DFT results

Task: estimate the r2SCAN+U result for MnSnSi2O6(110) in C2/c.
Answer: surface energy 0.5 J/m²

Task: estimate the r2SCAN meta-GGA result for the (114) surface of VNi12CuZn2 in P4/mmm.
Answer: surface energy 2.1 J/m²

Q: What does r2SCAN meta-GGA give for Pt2B(101) in Pnnm?
A: The surface energy is 1.7 J/m².

Q: What does r2SCAN meta-GGA give for Na2ZnF4(311) in Fd-3m?
A: The surface energy is 0.6 J/m².

Task: estimate the r2SCAN+D4 result for BiSe(0001) in R-3m.
Answer: surface energy 0.1 J/m²

Task: estimate the r2SCAN meta-GGA result for TiP(10-12) in P63/mmc.
Answer: surface energy 1.7 J/m²

Q: What does r2SCAN+rVV10 give for InAlP2(100) in Pna21?
A: The surface energy is 0.9 J/m².

Task: estimate the DFT (PBEsol) result for LiZrIrSi(221) in F-43m (remark: may be polar).
Answer: surface energy 2.1 J/m²

Task: estimate the r2SCAN meta-GGA result for the (111) surface of Cu5PdSe4 in P-4.
Answer: surface energy 0.5 J/m²

Task: estimate the r2SCAN+rVV10 result for the (0001) surface of RbSiF5 in P-3m1.
Answer: surface energy 0.1 J/m²

Q: What does r2SCAN+rVV10 give for KSr4GaAs2Te3(120) in P42/m?
A: The surface energy is 0.5 J/m².

Task: estimate the r2SCAN+D4 result for GeSeS(110) in Pc.
Answer: surface energy 0.4 J/m²

Q: What does r2SCAN+rVV10 give for LiInHfZrS6(001) in C2/c?
A: The surface energy is 0.6 J/m².

Task: estimate the r2SCAN meta-GGA result for Ba8ZnB6N12(111) in Fd-3m (remark: perhaps lowered by a distortion).
Answer: surface energy 0.7 J/m²

Task: estimate the r2SCAN+rVV10 result for W(N3)6(0001) in P-3 (remark: perhaps lowered by a distortion).
Answer: surface energy 0.1 J/m²

Task: estimate the r2SCAN meta-GGA result for NiAlO2(10-1) in C2/m.
Answer: surface energy 1.1 J/m²